Computed values

| compound | symmetry | functional | result | expt. |
|---|---|---|---|---|
| NaLaFeTcO6 | P21/m | r²SCAN+U | calculated density 5.80 g/cm3; decomposition energy (negative if stable) 44 meV atom⁻¹; DOS at EF 0.15 per eV per atom | - |
| LaBi3O6 | I4/mmm | r²SCAN+rVV10 | calculated density 8.20 g/cm3; cohesion energy 4.80 eV atom⁻¹ | - |
| Cu3Zn2O5 | C2 | DFT-r2SCAN | calculated density 5.91 g/cm3; decomposition energy (negative if stable) 84 meV atom⁻¹; cohesion energy 3.92 eV atom⁻¹ | - |
| LaAlGe3 | R-3m | DFT-r2SCAN | calculated density 5.35 g/cm3; cohesion energy 4.25 eV atom⁻¹; DOS at EF 0.288 per eV per atom | - |
| InTi2RuO5 | P-1 | r²SCAN+U | calculated density 5.98 g/cm3; decomposition energy (negative if stable) 115 meV atom⁻¹; DOS at EF 0.16 per eV per atom | - |
| NdHfAl2 | P-3m1 | DFT-r2SCAN | calculated density 7.17 g/cm3; decomposition energy (negative if stable) 44 meV atom⁻¹; DOS at EF 0.59 per eV per atom | - |
| K2MgH4 | I4/mmm | DFT-r2SCAN | calculated density 1.63 g/cm3; decomposition energy (negative if stable) -6 meV atom⁻¹; cohesion energy 2.17 eV atom⁻¹ | - |
| CdAs2 | I4122 | r²SCAN+rVV10 | calculated density 5.83 g/cm3; decomposition energy (negative if stable) -25 meV atom⁻¹; cohesion energy 2.62 eV atom⁻¹ | density = 5.8 g/cm³ (directly measured) |
| NaSrAuHgAs2 | P3m1 | r²SCAN+rVV10 | calculated density 7.89 g/cm3; decomposition energy (negative if stable) 30 meV atom⁻¹; cohesion energy 2.96 eV atom⁻¹; DOS at EF 0.06 per eV per atom | - |
| InBi | P4/nmm | DFT-r2SCAN | calculated density 8.50 g/cm3; decomposition energy (negative if stable) 59 meV atom⁻¹; DOS at EF 0.25 per eV per atom | - |
| Ca3NbO5 | P-1 | DFT-r2SCAN | calculated density 4.13 g/cm3; decomposition energy (negative if stable) 84 meV atom⁻¹; cohesion energy 6.08 eV atom⁻¹ | - |
| CrAu7Bi | Pm | DFT-r2SCAN | calculated density 15.86 g/cm3; decomposition energy (negative if stable) 16 meV atom⁻¹; cohesion energy 3.33 eV atom⁻¹; DOS at EF 0.29 per eV per atom | - |
| LiBr | F-43m | r²SCAN+rVV10 | calculated density 2.95 g/cm3; decomposition energy (negative if stable) 16 meV atom⁻¹; cohesion energy 3.27 eV atom⁻¹ | LiBr (Fm-3m): cohesive energy = 614 kJ/mol (heats of formation); LiBr (rock-salt, Fm-3m): density = 3.46 g/cm³ |
| KMoO2 | R-3m | r²SCAN+U | calculated density 5.03 g/cm3; decomposition energy (negative if stable) 5 meV atom⁻¹ | - |
| Cu3Co4O7 | P3m1 | r²SCAN+U | calculated density 6.32 g/cm3; decomposition energy (negative if stable) 36 meV atom⁻¹ | - |
| PtO | Pmmm | DFT-r2SCAN | calculated density 13.25 g/cm3; cohesion energy 4.63 eV atom⁻¹; DOS at EF 0.496 per eV per atom | PtO (tetragonal, P42/mmc): density = 14.1 g/cm³ (298 K) |
| AlMo4N5 | I-4 | DFT-r2SCAN | calculated density 8.13 g/cm3; decomposition energy (negative if stable) 176 meV atom⁻¹; cohesion energy 5.59 eV atom⁻¹ | - |
| W3RhP2 | P-62m | r²SCAN+rVV10 | calculated density 14.22 g/cm3; decomposition energy (negative if stable) 297 meV atom⁻¹; cohesion energy 6.48 eV atom⁻¹; DOS at EF 0.63 per eV per atom | - |
| ZrWSe4 | P1 | r²SCAN+rVV10 | calculated density 7.05 g/cm3; decomposition energy (negative if stable) 109 meV atom⁻¹; cohesion energy 5.18 eV atom⁻¹ | - |
| Al3SbO6 | P21/m | r²SCAN+rVV10 | calculated density 4.54 g/cm3; decomposition energy (negative if stable) 77 meV atom⁻¹; cohesion energy 5.93 eV atom⁻¹ | - |
| MgMoO | Cm | DFT-r2SCAN | calculated density 6.58 g/cm3; decomposition energy (negative if stable) 96 meV atom⁻¹; cohesion energy 5.28 eV atom⁻¹; DOS at EF 0.23 per eV per atom | - |
| InCr2BS6 | Pna21 | r²SCAN+rVV10 | calculated density 3.96 g/cm3; decomposition energy (negative if stable) 54 meV atom⁻¹; cohesion energy 4.28 eV atom⁻¹ | - |
| KLiO2 | C2/m | DFT-r2SCAN | calculated density 2.54 g/cm3; cohesion energy 3.40 eV atom⁻¹ | - |
| FeScO3 | Cm | DFT-r2SCAN | calculated density 4.34 g/cm3; cohesion energy 6.11 eV atom⁻¹ | - |
| Hg3(BH4)2Te2 | I213 | r²SCAN+rVV10 | calculated density 6.29 g/cm3; cohesion energy 2.53 eV atom⁻¹ | - |
| Si2CO2 | I41/amd | r²SCAN+rVV10 | calculated density 3.03 g/cm3; decomposition energy (negative if stable) 242 meV atom⁻¹; cohesion energy 6.33 eV atom⁻¹ | - |
| Cu3CoFe8O16 | Pmna | DFT-r2SCAN | calculated density 5.40 g/cm3; decomposition energy (negative if stable) 67 meV atom⁻¹; cohesion energy 4.95 eV atom⁻¹ | - |
| SrRu2Te5 | Pca21 | DFT-r2SCAN | calculated density 7.12 g/cm3; decomposition energy (negative if stable) 154 meV atom⁻¹; cohesion energy 3.87 eV atom⁻¹ | - |
| Mg2HfAs | Pm | r²SCAN+rVV10 | calculated density 5.92 g/cm3; decomposition energy (negative if stable) 69 meV atom⁻¹; cohesion energy 3.87 eV atom⁻¹; DOS at EF 0.36 per eV per atom | - |
| Mo3BN5 | P-1 | DFT-r2SCAN | calculated density 6.77 g/cm3; decomposition energy (negative if stable) 51 meV atom⁻¹; cohesion energy 5.92 eV atom⁻¹; DOS at EF 0.12 per eV per atom | - |
| Zn4TiO5 | Cmc21 | r²SCAN+U | calculated density 5.60 g/cm3; decomposition energy (negative if stable) 50 meV atom⁻¹; DOS at EF 0.03 per eV per atom | - |
| CuInXeBr4 | I-4 | r²SCAN+rVV10 | calculated density 4.38 g/cm3; decomposition energy (negative if stable) 80 meV atom⁻¹; cohesion energy 2.44 eV atom⁻¹ | - |